ωB97M-V/SMD//B3LYP-D4 predicts that the third intermediate in the aqueous cleavage of the Si-N bond of SiF2-NH in the ring SiF2NH(SiH2NH)2 (a cluster model of silicon nitride) by water (3 further explicit waters, in pure water, associative path; at this point: adduct) has a Wiberg bond order between the central Si and the leaving N of 0.40, an IAO charge on the central Si atom of 1.91 e, an IAO partial charge of the leaving nitrogen atom of -0.95 e and a Wiberg bond order of the new Si–O bond of 0.72.
transition-state theory on optB88-vdW//r2SCAN+rVV10 predicts that the reaction O-H* + HfCl4 → O-HfCl3* + HCl at a full inhibitor layer of acetic acid (bound by AcOH + OH* → C2H3O2* + H2O; 3.8 per nm²), less one molecule per cell, on disordered RuO2 layer on Ru(0001), with 3.8 OH per nm² (a model of ruthenium's native oxide) (1.57 nm² cell, gas at 10 Pa) (remark: not checked against measurements; from a constrained structure, not a true saddle; its electronic state is in doubt; one patch of a glass that a learned potential made; the reference layer relaxed to a lower form; the true top may be higher; with estimated vibrations) has an Arrhenius Ea of the reaction from the adsorbed state at 250 °C of 0.52 eV, a base-10 logarithm of the unimolecular rate constant from the adsorbed state in s⁻¹ at 250 °C of 8.1 and a log10 of the fraction of impinging molecules that react at 250 °C of 0.0.
r2SCAN with semicore states predicts that an O atom (bonded to 1 In, 1 Ga and 1 Zn at 1.83 to 2.06 Å) in amorphous InGaZnO4 of low density (5.53 g/cm³) (defect-free, quenched sample 4) (remark: such values missed their lab check; a learned potential made the glass) has a C_Q (e²qQ/h) of ¹⁷O of 6.19 MHz.
transition-state theory on optB88-vdW//r2SCAN+rVV10 predicts that the reaction HfCl4 → HfCl3* + Cl* on bare TiN(100) (1.16 nm² cell, gas at 10 Pa) (remark: r2SCAN+rVV10 missed its lab check on sticking probabilities) has an Arrhenius Ea of the reaction from the adsorbed state at 250 °C of 1.51 eV, a base-10 logarithm of the unimolecular rate constant from the adsorbed state in s⁻¹ at 250 °C of -1.1, a lg(k_rev/s⁻¹), T = 250 °C of 11.2 and a log10(r_fwd / s⁻¹) per site at 250 °C, reverse reaction neglected of -1.1.
optB86b-vdW on r2SCAN geometries predicts that Ni on C's site in Ta2C (P-3m1) (remark: not checked against measurements) has a defect formation energy of dissolved Ni, carbon chemical potential from diamond, Ni from its bulk of 5.21 eV.
r2SCAN+rVV10 predicts that one NH3 molecule in P-doped amorphous SiO2 (PSG) with eight Si atoms for every P atom (simulation cell Si32P4O74) (at one cell's lowest site, centred 2.22 Å from the nearest atom of the undisturbed glass, closest contact H to O 1.91 Å, at rest) (remark: the glass is a bond-switching model) has a QTAIM charge of the molecule of 0.02 e, a longest intramolecular bond length of 1.031 Å, a largest single-atom displacement of the glass network of 0.36 Å and a glass strain energy of 1.43 eV.
HSE06-D3(BJ)//r2SCAN+rVV10 gives the reaction O-H* + HfCl4 → O-HfCl3* + HCl at a full inhibitor layer of trimethoxy(propyl)silane (bound by Si(nPr)(OMe)3 + H* → SiC5H13O2* + CH4O; 2.5 per nm²), less one molecule per cell, on a-HfO2 with a surface OH coverage of 6.7 per nm² (1.19 nm² cell) (remark: not checked against measurements; one patch of a glass that a learned potential made) a transition-state level, with the zero of energy at the separated reactants of -1.24 eV, an activation barrier from the adsorbed state of 0.72 eV, a TS energy on the inhibited surface relative to that on the uninhibited surface, each at its best site of 0.52 eV, an adsorbed-product state energy with respect to the isolated reactants of -1.63 eV and a ΔEr for non-interacting reactants going to non-interacting products of -1.21 eV.
r2SCAN molecular dynamics predicts that one impact of a neutral 25 eV Cl atom on clean Mo(110) surface (incident along the normal, on a line that passes 0.87 Å from Mo at the top and 0.84 Å from Mo 2.1 Å below the top, slab at 0 K, depths below the host's highest atom, negative above it) (remark: one trajectory, not a mean) has a potential energy gain after 329 fs of 6.38 eV.
HSE06 on r2SCAN geometries gives an O atom (bonded to 2 In and 1 Ga; 2.76 Å from the defect) at interstitial H (charge -1; as H on metal; nearest metals In at 1.9 Å, In at 2.0 Å, In at 2.8 Å, In at 3.1 Å and In at 3.4 Å) in amorphous multicomponent oxide with In, Ga and Zn cations in a mole ratio of 2:2:1 (remark: such values missed their lab check; a learned potential made the glass; usually not the lowest form at this charge) a C_Q (e²qQ/h) of ¹⁷O of 5.54 MHz.
PBE0-D3(BJ)//ωB97X-D3(BJ) predicts that the gas-phase silylation SiH(CH3)3 + Si2H6 → CH3SiH(CH3)SiH3 + SiH3CH3 (remark: not checked against measurements) has an enthalpy of reaction at 298 K of 6.1 kJ mol⁻¹.
HSE06 predicts that the β-Ga2O3 (401)-TB (remark: not checked against measurements) has a specific grain boundary energy of 0.929 J m-2.
r2SCAN+rVV10 gives interstitial Al in 2H-WS2 (P63/mmc) (remark: the spin is unsure; a lower state may be missing) a number of singly occupied orbitals in the +3 charge state of 0.0, a number of singly occupied orbitals in the +2 charge state of 1, a number of singly occupied orbitals in the +1 charge state of 0.0 and a μ_Al in the PAW sphere at defect charge state q = +2 of 0.13 μB.
r2SCAN+rVV10//rev-vdW-DF2 gives the elementary step CH2CHNH* → CH2CHN* + H* at the Al/Ni-terminated (110) surface of NiAl (remark: not checked against measurements) a reaction energy with each species adsorbed separately of -0.11 eV.
r2SCAN predicts that Co_{N} in VN (P-6m2) has a partial charge on cobalt from Bader analysis of -0.56 e, a Co site moment, m(Co) of 0.0 μB, a relaxation volume ΔV_rel of 9.3 Å3, a shortest cobalt-vanadium distance of 2.06 Å and a shortest cobalt-nitrogen distance of 2.15 Å.
r2SCAN+rVV10 predicts that Al-doped polar orthorhombic HfO2 (Pca2₁) with Al on 6.25% of cation sites and charge-compensating vacancies on 1.56% of O sites (clamped to the polar phase's (111) plane at +2% biaxial strain, in its own lowest orientation, one quasi-random Hf30Al2O63 cell) has an average effective coordination number of Al of 5.1, a mean interatomic distance from Al to its bonded neighbors of 1.912 Å, an average effective coordination number of Hf of 6.5, a mean interatomic distance from Hf to its bonded neighbors of 2.125 Å, an average effective coordination number of O of 3.3 and a mean interatomic distance from O to its bonded neighbors of 2.111 Å.
RPBE gives Ta (Im-3m) (in uniaxial strain normal to (100), lateral lattice held) (remark: past the first instability in r2SCAN) a true tensile stress σ at ε = 21% of 27.9 GPa, a true tensile stress σ at ε = 24% of 29.4 GPa, a true tensile stress σ at ε = 27% of 30.2 GPa and a true tensile stress σ at ε = 30% of 30.7 GPa.
HSE06 at r2SCAN's lattice gives a nearest-neighbor C_{Si}–Na_{i} pair in low quartz (SiO2) (charge 0, C1 symmetry) a smallest bond length r(C–O) at the defect centre of 1.320 Å.
transition-state theory on HSE06-D3(BJ)//r2SCAN+rVV10 predicts that the reaction O-Hf(C5H5)(NMe2)2* + H2O → O-Hf(C5H5)(NMe2)(OH)* + HNMe2 (co-reactant's ligand exchange; following O-H* + HfCp(NMe2)3 → O-Hf(C5H5)(NMe2)2* + HNMe2; the grafted Hf is bonded to one O of the surface) on OH-terminated amorphous Ta2O5 (4.7 OH/nm²) (1.27 nm² cell) (remark: r2SCAN+rVV10 missed its lab check on barriers; a higher saddle may lie on the way; a lower path may exist; one patch of a glass that a learned potential made; the barrier may be largely the molecule's release from another site; the products lie above the transition state) has a log10(rate/s⁻¹) per free site from the gas at 1 Torr, 100 °C of 2.7, a log10(rate/s⁻¹) per free site from the gas at 1 Torr, 200 °C of 2.4, a log10(rate/s⁻¹) per free site from the gas at 1 Torr, 300 °C of 2.3, a log10(rate/s⁻¹) per free site from the gas at 1 Torr, 400 °C of 2.2, a log₁₀ of the first-order rate constant for reaction from the adsorbed state, in s⁻¹, at 100 °C of 5.2 and a log₁₀ of the first-order rate constant for reaction from the adsorbed state, in s⁻¹, at 200 °C of 6.7.
CCSD(T)//PBE0-D3(BJ) predicts that the gas-phase reaction Ru(allyl)2 → Ru(allyl) + allyl (remark: not checked against measurements; a ground state's spin is unsure; the program warned about an electronic state) has a bond dissociation enthalpy at 298 K of 331.1 kJ mol⁻¹.
RPBE + transition-state theory with r2SCAN vibrations predicts that Ni_{i} in NiAl3 (Pnma) (remark: the same calculation in r2SCAN missed its lab check on diffusion in compounds) has a log10 of the defect diffusion coefficient along the a axis in cm²/s at 300 °C of -12.2.
r2SCAN+rVV10 gives monoclinic (P21/c) ZrO2 with Al on 6.25% of the cation sites, Ga on 6.25% of the cation sites and compensating vacancies on 3.12% of the O sites (stress-free, one quasi-random Zr28Al2Ga2O62 cell) (remark: not checked against measurements) a VRH bulk modulus of 198 GPa and a shear modulus G (VRH) of 86 GPa.
optB88-vdW//rev-vdW-DF2 predicts that the reaction SiH* → H* + Si* on Ru(10-11) (remark: not checked against measurements) has a reaction energy with each species adsorbed separately of -0.27 eV.
HSE06 on r2SCAN+rVV10 geometries gives the nonpolar orthorhombic Pbcn polymorph of HfO2 at an Pb cation fraction of 6.25% and a compensating O-vacancy site fraction of 3.12% (stress-free, one quasi-random Hf30Pb2O62 cell) (remark: not checked against measurements) an energy relative to the polar orthorhombic Pca2_1 phase of 16.7 meV per formula unit.
r2SCAN-D4//ωB97X-D3(BJ) gives the gas-phase electron-impact dissociative ionization e + CoS2 → CoS⁺ + S + 2e (remark: not checked against measurements; a ground state's spin is unsure) a 0 K thermochemical limit for the reaction of 11.21 eV.